Calculated properties

Compound  Case  Functional  Remark  Initial-state O 1s core-level shift (CLS) from the mean O binding energy in the defect-free film [eV]  Defect-induced initial-state shift in the O 1s binding energy of the same atom [eV]
amorphous phase of In-Ga-Zn-O with 2:1:3 cation stoichiometry  O atom (bonded to 1 In and 2 Zn; 2.97 Å from the defect) at interstitial H (charge +1; as a hydroxyl; nearest metals Zn at 2.4 Å, In at 2.7 Å, In at 2.7 Å, Zn at 2.9 Å and Zn at 3.0 Å)  r2SCAN  not checked against measurements; a learned potential made the glass; without the cell's charged background, about 0.2 eV higher per unit of positive charge; with the core hole its sign may differ  -0.19  0.09
amorphous phase of In-Ga-Zn-O with 2:1:1 cation stoichiometry  O atom (bonded to 2 In and 1 Zn; 3.92 Å from the defect) at an O vacancy with one H 2.9 Å away (charge -1; as H on metal; the missing O was bonded to 2 In, 1 Ga and 1 Zn; the metals nearest to the vacant site are Ga at 1.6 Å, In at 1.9 Å, Zn at 2.3 Å, In at 2.3 Å and Zn at 3.0 Å)  r2SCAN  not checked against measurements; a learned potential made the glass; it may ionize in a larger cell; metals trap two of the electrons, and in HSE06 such forms are almost never as stable as charge +1; without the cell's charged background, about 0.2 eV higher per unit of positive charge; with the core hole its sign may differ  -0.42  -0.02